First-principles data

- indium gallium zinc oxide (R3m), Ir_Ga center, on 1 of 4 sublattice sites: DFT (PBEsol) ΔE_sub 6.1 eV
- Al7P5As2 (Cm), In_Al center (site 6 of 7), on 1 of 21 sublattice sites: HSE06 hybrid DFT (remark: doubtful: it includes the strain energy of another functional's geometry) ΔE_sub 0.8 eV
- B2 iron monosilicide, Re_Fe center, on 1 of 16 sublattice sites: r2SCAN meta-GGA ΔE_sub 0.8 eV
- Rh3Pd (P4/mmm), Ir_Rh center (next to 12 Rh), on 1 of 24 sublattice sites: r2SCAN meta-GGA ΔE_sub -0.2 eV
- Ca4Bi2Sb (I-42d), Cd_Bi center, on 1 of 8 sublattice sites: HSE06 hybrid DFT ΔE_sub 0.2 eV
- strontium carbonate (Imm2), B_C center, on 1 of 8 sublattice sites: PET-OMat-S (machine-learned potential) ΔE_sub -1.4 eV
- Cu2HgGeSSe3 (Cm), Pt_Cu center, on 1 of 8 sublattice sites: r2SCAN meta-GGA ΔE_sub 1.4 eV
- Ca2MgRuO6 (C2/m), Li_Mg center, on 1 of 4 sublattice sites: r2SCAN+rVV10 (remark: doubtful: it includes the strain energy of another functional's geometry) ΔE_sub 3.1 eV
- Zr3AlN (Cmcm), Sc_Zr center (15-fold site), on 1 of 18 sublattice sites: HSE06 hybrid DFT ΔE_sub 0.2 eV
- K5PdO2I (P4/mmm), Sr_K center (14-fold site), on 1 of 20 sublattice sites: r2SCAN+SOC ΔE_sub -0.5 eV
- Sr2Zn2As3 (C2/m), Ga_Zn center (site 1 of 2), on 1 of 12 sublattice sites: SG4 (remark: doubtful: it includes the strain energy of another functional's geometry) ΔE_sub 0.3 eV
- Sc2ZrN2 (R-3m), Hf substituting for Sc, 1 in 14: PET-OMat-S (machine-learned potential) ΔE_sub 0.3 eV
- Ge2Si3 (I4_1), B_Si center (next to 1 Ge and 3 Si), on 1 of 24 sublattice sites: HSE06 hybrid DFT (remark: doubtful: it includes the strain energy of another functional's geometry) ΔE_sub 1.1 eV
- BaW4O12 (Im-3m), N substituting for O, 1 in 24: r2SCAN meta-GGA (remark: doubtful) ΔE_sub 3.6 eV
- In5Al2As7 (I-4m2), Pb_In center (site 1 of 3), on 1 of 10 sublattice sites: r2SCAN meta-GGA (remark: doubtful) ΔE_sub 1.4 eV
- Fe6Ga2N (P4/mmm), S_N center, on 1 of 4 sublattice sites: OFR2 (remark: doubtful: it includes the strain energy of another functional's geometry) ΔE_sub 2.2 eV
- Mg4Ag3Ga (P4/mmm), In_Mg center (8-fold site), on 1 of 16 sublattice sites: DFT (PBEsol) (remark: doubtful) ΔE_sub 0.4 eV
- Sn4S3Se2Te3 (Cm), Sb_Sn center (next to 3 S, 2 Se and 1 Te), on 1 of 8 sublattice sites: MS-PBEl (remark: doubtful: it includes the strain energy of another functional's geometry) ΔE_sub 0.8 eV
- Al4CO4 (Cmc21), P substituting for C, 1 in 6: DFT (PBEsol) ΔE_sub 2.1 eV
- skutterudite SrRu4Sb12, Ge_Sb center, on 1 of 24 sublattice sites: optB88-vdW (remark: doubtful: it includes the strain energy of another functional's geometry) ΔE_sub 0.6 eV
- Ba2TaRuO6 (Fm-3m), Nb_Ta center, on 1 of 4 sublattice sites: DFT-LDA (remark: doubtful: it includes the strain energy of another functional's geometry) ΔE_sub 0.6 eV
- Si5C (P2/m), Sb_Si center (site 3 of 5), on 1 of 20 sublattice sites: DFT-LDA (remark: doubtful: it includes the strain energy of another functional's geometry) ΔE_sub 0.9 eV
- In5GaP4Sb2 (Cm), Al_In center (site 2 of 5), on 1 of 15 sublattice sites: PET-MAD-S 1.6+D3(BJ) (machine-learned potential) ΔE_sub -0.4 eV
- C54 titanium disilicide (Fddd), Ni_Ti center, on 1 of 12 sublattice sites: DFT-LDA (remark: doubtful: it includes the strain energy of another functional's geometry) ΔE_sub 2.2 eV
- Mn2Pd4SnSb (R-3m), Co_Mn center, on 1 of 8 sublattice sites: r2SCAN meta-GGA ΔE_sub 1.3 eV
- Mg2Zn5S7 (R3m), Cd substituting for Mg (site 2 of 2), 1 in 6: DFT (PBEsol) ΔE_sub 1.6 eV
- YMnCrSi2 (I-4m2), Lu_Y center, on 1 of 5 sublattice sites: HSE06 hybrid DFT ΔE_sub 0.4 eV
- MgInAlTe4 (I-4), Cd substituting for In, 1 in 5: r2SCAN meta-GGA ΔE_sub 0.9 eV
- Ga3PAsSb (P-4m2), Bi_As center, on 1 of 4 sublattice sites: DFT (PBEsol) ΔE_sub 1.0 eV
- Zn4STe3 (P3m1), Sb_Te center (site 2 of 3), on 1 of 12 sublattice sites: SevenNet-l3i5 (machine-learned potential) ΔE_sub 1.1 eV
- Al4As3Sb (Cm), In_Al center (site 3 of 6), on 1 of 24 sublattice sites: r2SCAN meta-GGA ΔE_sub 0.3 eV
- Ga3AlP4 (I212121), Ge substituting for Al, 1 in 4: PET-OMat-S (machine-learned potential) ΔE_sub 1.4 eV